Computed values

1. aqueous [VO(O2)2(OH)]²⁻, roughly pentagonal pyramidal, singlet, ligand bound by 4 O; ligand, in any protonation state: peroxide: ωB97M-V/SMD//B3LYP-D4 with no outer waters intrinsic atomic orbital charge on V 1.36 e, mean intrinsic atomic orbital charge per O2 ligand -1.04 e, intrinsic atomic orbital charge on the oxo ligand -0.68 e, intrinsic atomic orbital charge on the hydroxide ligand -0.60 e, intrinsic atomic orbital charge on the most positive H 0.371 e
2. [VOF$_5$]3− in water, oct., spin mult. 2: ωB97M-V/SMD//B3LYP-D4 with no outer waters intrinsic atomic orbital charge on V 1.55 e, mean intrinsic atomic orbital charge per F ligand -0.75 e, intrinsic atomic orbital charge on the oxo ligand -0.78 e, spin population on V 1.05